the reaction SiHBr* → SiBr* + H* on Si-terminated Mo3Si(110); r²SCAN+rVV10//rev-vdW-DF2 (remark: the same calculation in rev-vdW-DF2 missed its lab check; the top lies below the separated reactants or products); activation barrier from the adsorbed reactant 0.16 eV
splitting of CH₃N(CH)CH₂CN(CH)CH₃* into CH₃N(CH)CCH₂* + CH₃NCH* on the mixed aluminum/cobalt-terminated CoAl(110) surface; r²SCAN+rVV10//rev-vdW-DF2 (remark: the same calculation in rev-vdW-DF2 missed its lab check; the slab's lower magnetic state isn't used); activation barrier from the adsorbed reactant 0.44 eV
the reaction Ti(NH2)Br2* → Ti(NH)Br2* + H* on N/Ti-terminated TiN(100); RPBE//rev-vdW-DF2; activation barrier from the adsorbed reactant 1.03 eV
bond scission of adsorbed Zn(C₂H₅)F that gives Zn(C₂H₅)* and F* on rhodium (111); rev-vdW-DF2 (remark: this method missed its lab check); activation barrier from the adsorbed reactant 0.23 eV; energy of the transition state relative to the gas-phase reactant -1.06 eV